DFT results

Q: What does PBE0-D3(BJ)//ωB97X-D3(BJ) give for the gas-phase dissociative electron attachment e⁻ + SiHMeCl2 → SiHCl2 + CH3⁻ (remark: not checked against measurements)?
A: The thermodynamic energy threshold E_thr at 0 K is 3.89 eV.

Q: What does ωB97M-V without VV10//ωB97X-D3(BJ) give for gaseous GaCl3(PH3) (name: trichloro(phosphine)gallium)?
A: The electric dipole moment is 5.84 D.

Q: What does r2SCAN on r2SCAN+rVV10 geometries give for a surface Co atom (bonded to 7 Si, and to 2 C of the adsorbate; 0.4 Å below the adsorbate-free surface's top heavy atom; one of 3 alike) beside intact adsorbed benzene on pristine CoSi₂(111) terminated by a complete Si–Co–Si triple layer (surface coverage 0.91 nm⁻²)?
A: The Bader effective charge of cobalt in the ground state is -0.65 e and the Bader atomic charge q(Co) in the core-hole final state, hole charge counted is -0.42 e.

Q: What does r2SCAN meta-GGA give for titanium impurity at the CSL Σ3 (111)[11̄0] symmetric tilt boundary in face-centred cubic rhodium (one impurity atom per 0.75 nm²) (remark: this method missed its lab check)?
A: The segregation energy at the most stable site, relative to a substitutional site in bulk Rh (negative = favorable segregation) is -0.10 eV.

Q: What does r2SCAN meta-GGA give for tantalum metal (space group Im3̄m) (compression ∥ [100], all other σ_ij = 0)?
A: The elastic modulus E in the small-strain limit is 139 GPa.

Task: estimate the r2SCAN+rVV10//rev-vdW-DF2 result for NiI adsorbed on the NiSi (010) facet terminated by nickel and silicon (b axis shortest, c axis longest) (remark: the same calculation in rev-vdW-DF2 missed its lab check).
Answer: formation energy, ΔE_form, using solid Ni, HI gas and H₂ gas as references -2.32 eV

Q: What does DD-RSH-CAM give for an As atom occupying a Sn lattice site in α-stannous oxide (space group P4/nmm)?
A: The d_NN(As–O) at q = +1 is 1.91 angstrom and the distance of the As atom from the lattice site, charge +1 is 0.34 angstrom.

Q: What does HISS give for near-interfacial oxygen vacancy in the Si₄O₅N₂/Si(001) system (d = 3.4 Å into a-Si₄O₅N₂ from interface 2, 2 Si nearest neighbors, E_F − E_V(Si) = 0, O₂-molecule chemical potential) (remark: one site in one model; not checked against measurements)?
A: The E_f (q = +2) is 7.08 eV, the E_f (q = +1) is 7.32 eV and the E_f (q = 0) is 6.39 eV.

Task: estimate the r2SCAN+rVV10 result for the reaction [C4H9O3P]H* + Hf(OtBu)4 → [C4H9O3P]Hf(OtBu)3* + tBuOH (Hf(OtBu)4 = tetrakis(tert-butoxo)hafnium) at a full inhibitor layer of butylphosphonic acid (bound by BuPO3H2 + OH* → PC4H10O3* + H2O; 3.4 per nm²) on amorphous SiO₂ film surface with an areal OH density of 4.1/nm² (A = 1.45 nm² per cell) (remark: not checked against measurements; a chelated product may be lower; one patch of a glass that a learned potential made; the slab has a lower form).
Answer: ΔE, separated reactants → adsorbed products -0.82 eV and reaction energy from the separated reactants to the separated products -1.09 eV

Task: estimate the DFT-LDA result for polar orthorhombic (Pca21) Hf0.5Zr0.5O2 with La on 6.25% of the cation sites, Sc on 6.25% of the cation sites and compensating vacancies on 3.12% of the O sites (stress-free, one quasi-random Hf14Zr14La2Sc2O62 cell) (remark: the polar phase is strongly distorted).
Answer: direction-averaged clamped-strain static permittivity 26.1, static dielectric constant for E ∥ a (long axis), clamped cell 21.8, static dielectric tensor component ε_22 at constant strain 26.7 and ε_c at fixed strain (static, polar axis) 29.6

Task: estimate the r2SCAN meta-GGA result for Cl substituting for Cu at the coincidence interface of Al-terminated θ-CuAl2(001) with TiN(001) (0.72 nm² of interface per solute atom, surface cell ratio 1:4, relative rotation 0°, residual TiN strain 0.3% / 0.3%) (remark: not checked against measurements; an idealized interface, with no sites tried inside the TiN; the solute relaxes over 1 Å off that site).
Answer: impurity segregation energy at the most favourable site with respect to a substitutional lattice site in bulk CuAl₂ (negative = exothermic) -1.04 eV

Task: estimate the HSE06 hybrid DFT result for a Zn atom occupying a B lattice site in cubic boron nitride (most stable geometry for each charge state) (remark: not checked against measurements).
Answer: defect relaxation volume for q = 0 9.5 Å3, dE_f/dε for biaxial strain in the (001) plane, tension positive, q = 0 -376 meV/%, rate of change of the formation energy with uniaxial-stress tensile strain along [110], q = 0, lowest value over orientations -217 meV/% and strain derivative of the defect formation energy for uniaxial stress along [110] (tensile strain positive), charge state 0, maximum over defect orientations -162 meV/%

Task: estimate the ωB97M-V//ωB97X-D3(BJ) result for gaseous Ru(allyl)(CO)3 (name: (allyl)tricarbonylruthenium) (remark: not checked against measurements).
Answer: IE_v 7.27 eV, adiabatic ionization energy 6.64 eV, EA (vertical) 1.46 eV, EA (adiabatic) 1.90 eV and negative-ion vertical detachment energy 2.58 eV

Q: What does r2SCAN+rVV10 give for trifluoroacetylacetone (enol) adsorbed on amorphous HfO2 with 6.7 OH per nm² (coverage 0.84 per nm², reacted: split into C5H4O2F3 (on Hf) and H (on O), 1 O-H bond opened) (remark: not checked against measurements; one small patch, and a learned potential made the glass; other products may be lower)?
A: The adsorption energy with surface reaction, referenced to the gas-phase molecule (exothermic negative) is -2.04 eV.

Q: What does rev-vdW-DF2//r2SCAN+rVV10 give for the etch step H2O2(g) → H2O (near the surface, with no covalent bond to it) + O (on the site's own Si and its neighbour Si), with the surface's Si-Si parted (the first reaction of H2O2 near the Si-Si back bond of (*Si)(*SiH)2Si(OH)) on Si(110):H (1 H per top Si) (simulation cell of 1.25 nm²) (remark: r2SCAN+rVV10 missed its lab check on barriers; another bond may react more easily)?
A: The activation energy from the adsorbed state is 0.56 eV, the ΔE‡ measured from the separated reactants is 0.18 eV and the E_a,rev is 5.11 eV.

Task: estimate the r2SCAN ΔSCF on r2SCAN+rVV10 geometries result for a surface Al atom (bonded to 5 O and F; 3.2 Å below the surface's top heavy atom; one of 14 alike) of fluorinated α-Al2O3(0001), with 5.1 terminal F and 5.1 bridging F per nm² (remark: its lab check passed, but had no case like this).
Answer: aluminum 2p3/2 core-electron binding energy shift (ΔCEBE) from the same level in the substrate -0.13 eV, Al 2p3/2 XPS shift due to initial-state effects, measured from the substrate's own peak -0.31 eV and final-state component of the Al 2p3/2 CLS (referenced to the substrate line) 0.18 eV